NiCr7O12 (R3c) was studied in r2SCAN+U, where its average Bader volume per Ni atom equals 8.4 Å^3, its average Bader volume per Cr atom equals 7.6 Å^3 and its average Bader volume per O atom equals 11.0 Å^3.
Y4RuAg3 (P4/mmm) was studied in r2SCAN meta-GGA, where its average Bader volume per Y atom equals 16.4 Å^3, its average Bader volume per Ru atom equals 28.2 Å^3 and its average Bader volume per Ag atom equals 29.2 Å^3.